Simulation summary

formula; system; method; remark; result
SiO2 on Si(001) under 1.5% biaxial tension; "Si atom (bonded to 4 O at 1.53 to 1.70 Å; 1.5 Å from the defect's centre; 4.0 Å into the amorphous SiO2 from the interface) at an O dangling bond (backed by one Si) (charge -1; 5.5 Å into the amorphous SiO2 from the interface) in a stack"; HSE06 ΔSCF; "atoms' shifts narrowly missed their lab check; one small model of the interface; the frozen core made Si's shifts 12% too large in test molecules"; Si 2p core-level shift relative to the same atom in the defect-free structure -2.69 eV
gaseous WCp2; -; r2SCAN-D4//ωB97X-D3(BJ); "the singlet is spin-contaminated, so the true gap may be twice this; strong spin-orbit coupling is left out"; S–T gap (E_singlet − E_triplet) 18.8 kJ mol⁻¹
tetragonal (P42/nmc) ZrO2 with Nd on 6.25% of the cation sites and compensating vacancies on 1.56% of the O sites; stress-free, one quasi-random Zr30Nd2O63 cell; DFT-LDA; "not checked against measurements; 4f levels left out"; calculated energy gap (counting any defect levels) 3.9 eV
an adlayer of Cp on Mo(321); 1.67 nm² cell; RPBE//rev-vdW-DF2; "not checked against measurements; a forced packing, past saturation"; "average formation energy per adsorbate with respect to CH4 and H2 gases, 4.8 adsorbates/nm² 6.55 eV; average formation energy per adsorbate with respect to CH4 and H2 gases, 5.4 adsorbates/nm² 7.01 eV"